[r²SCAN] BaSi₇P₁₀ (P1): bulk modulus = 59 GPa
[r²SCAN] InSbO₄ (Cmmm): field gradient Vzz (In) = 7.53 ×10²¹ V/m², field gradient's asymmetry (In) = 0.32, quadrupole coupling size (In) = 141 MHz, highest NQR line (In) = 23.2 MHz, field gradient Vzz (Sb) = 12.9 ×10²¹ V/m², field gradient's asymmetry (Sb) = 0.93
[r²SCAN] NaNdMo2O8 (I-4): mean electron mass = 2.30 electron masses
[r²SCAN] MoFe₂B₄ (Immm): reflectance (450 nm) = 51 %, reflectance (550 nm) = 54 %, reflectance (633 nm) = 54 %, reflectance (650 nm) = 54 %